Calculated properties

(101)-oriented alpha-cristobalite SiO2 with 4.9 Q3 Si-OH surface sites per nm², band of the Si-O stretch of OH bonded to Si (3 modes per cell) at the reacting site after the step Si-O-H* + HfCl4 → Si-O-HfCl3* + HCl (earlier: SiCl4 binds at O-H and loses Cl as HCl, then H2O replaces the grafted group's Cl with OH, releasing HCl (three times)), 1.6 nm² cell
functional: rev-vdW-DF2
remark: such values missed their lab check in r2SCAN+rVV10; the product may have lower forms
harmonic wavenumber (intensity-weighted mean): 886 cm-1